Computed values

We ran DFT-HSE06 on CdHgZn2Se4 in #6 (remark: doubtful: it includes the strain energy of another functional's geometry) and found that its energy of mixing from CdZnSe2 and HgZnSe2 in the R3m structure is 0.043 meV/atom.